Computed values

Ba₃Hf₃Al₂C₂ in P4̄m2, tetragonal | SevenNet-l3i5 (machine-learned potential) (remark: doubtful: it relaxed to a cell whose proportions differ from the given one's by over 8%) | lowest optical phonon frequency at Γ (imaginary shown as negative): -209.7 cm⁻¹
MgZnSe2 in R-3m | LDA (remark: doubtful) | lowest optical phonon frequency at Γ (imaginary shown as negative): 41.63 cm⁻¹
W₂VSi₆ in Fmmm, orthorhombic | SevenNet-0 (machine-learned potential) | lowest optical phonon frequency at Γ (imaginary shown as negative): 81.40 cm⁻¹
FeRuCo₆Si₈ in R3, rhombohedral | SevenNet-l3i5 (machine-learned potential) | lowest optical phonon frequency at Γ (imaginary shown as negative): 126.0 cm⁻¹
MgHfSi in P63/mmc | WC | lowest optical phonon frequency at Γ (imaginary shown as negative): 99.94 cm⁻¹
ordered GaTe₀.₅Se₀.₅, nanosheet, uniaxial strain of +1.5% parallel to the shortest primitive vector | GGA-PBE | lowest optical phonon frequency at Γ (imaginary shown as negative): 47.79 cm⁻¹
PbCdSe₂ in R3̄m, rhombohedral | SevenNet-0 (machine-learned potential) | lowest optical phonon frequency at Γ (imaginary shown as negative): 24.31 cm⁻¹
CeYCo₆B₄ in P6/mmm, hexagonal | PET-OMat-S (machine-learned potential) | lowest optical phonon frequency at Γ (imaginary shown as negative): 94.08 cm⁻¹
ordered MoS₁.₅Se₀.₅ in P3m1, trigonal | GFN1-xTB (tight binding) (remark: doubtful: it relaxed to a cell whose proportions differ from the given one's by over 8%) | lowest optical phonon frequency at Γ (imaginary shown as negative): 19.82 cm⁻¹
trigonal Te in P3121, -4.5% uniaxial strain along [1-100] | PBE+D3(BJ) | lowest optical phonon frequency at Γ (imaginary shown as negative): 74.51 cm⁻¹
ordered In₀.₅Al₀.₅Sb in P4̄m2, tetragonal, 4 GPa | LDA | lowest optical phonon frequency at Γ (imaginary shown as negative): 37.91 cm⁻¹
MgZn6Se7 in R3m | PET-MAD-S 1.6+D3(BJ) (machine-learned potential) | lowest optical phonon frequency at Γ (imaginary shown as negative): 26.88 cm⁻¹
lutetium oxide iodide in P4/nmm, tetragonal, biaxially strained by -1% in the (001) plane | PBE+D3(BJ) | lowest optical phonon frequency at Γ (imaginary shown as negative): 53.84 cm⁻¹ | average high-frequency dielectric constant: 5.119 | direction-averaged n(0): 2.263 | refractive index difference ne − no: -0.217
niobium iron antimonide half-Heusler, shear strain of +6.75% between the [001] and [110] directions | r²SCAN | lowest optical phonon frequency at Γ (imaginary shown as negative): 204.7 cm⁻¹
Pb₅CdTe₆ in C2/m, monoclinic, uniaxial strain ε = +1.5% along [010] | GGA-PBE | lowest optical phonon frequency at Γ (imaginary shown as negative): 25.80 cm⁻¹
B2 MgAu in Pm-3m, +1.5% biaxial strain in the (111) plane | EAM (force field) | lowest optical phonon frequency at Γ (imaginary shown as negative): 235.4 cm⁻¹